Calculated properties

Q: What does hybrid DFT (HSE06) give for TaZnGaAl in I-4m2, #119?
A: The C13 is 64.66 GPa, the C33 is 240.6 GPa, the C44 is 95.76 GPa, the Poisson's ratio (Voigt–Reuss–Hill average) is 0.223, the longitudinal sound speed in the polycrystalline material is 5.284 km s⁻¹ and the S-wave velocity of the polycrystalline material is 3.155 km s⁻¹.

Q: What does hybrid DFT (HSE06) give for Sn3Ge2SiN8 in R3m, #160?
A: The C13 is 107.6 GPa, the C33 is 500.3 GPa, the C44 is 139.2 GPa, the Poisson's ratio (Voigt–Reuss–Hill average) is 0.228, the Vickers hardness H_V from an empirical formula is 23.35 GPa and the longitudinal sound speed in the polycrystalline material is 7.995 km s⁻¹.

Task: estimate the DFT-PBEsol result for YCuP in P-6m2.
Answer: C13 59.94 GPa, C33 177.5 GPa, C44 83.49 GPa, Drude plasma energy ħω_p averaged over directions 4.112 eV, unscreened plasma energy in the basal plane 4.201 eV and free-carrier plasma energy in the c direction 3.929 eV

Task: estimate the DFT-PBEsol result for Hf2TiSiC4 in P3m1, #156.
Answer: C13 132.1 GPa, C33 238.4 GPa, C44 32.64 GPa, Poisson's ratio (Voigt–Reuss–Hill average) 0.374, longitudinal sound speed in the polycrystalline material 5.584 km s⁻¹ and S-wave velocity of the polycrystalline material 2.508 km s⁻¹